Computed values

crystal; space group; case; method; N(E) within ~0.4 eV of EF [states/eV per atom]
La2Au4AgGe3; No. 115; neutral Ge monovacancy (5-fold site), 30-atom cell; r²SCAN-L; 0.460
ordered Hf0.5Zr0.5V2; No. 216; W substitutional on Hf, 1 in 4; HSE03; 1.507
Ag2Cu5Al5; No. 156; -; r²SCAN+SOC; 0.294
Co2ZrSi2; No. 139; -; BEEF-vdW; 0.593
Sr2Zn4GeSi3; No. 115; -; PBEsol; 0.196
Ti2Ag; I4/mmm; Ru substituting for Ag, 1 in 9; r2SCAN; 0.611
ScTi2InC; No. 10; Zr substitutional on Sc, 1 in 6; HSE06; 0.485
Ba6Pt2Au; No. 162; -; r2SCAN; 0.669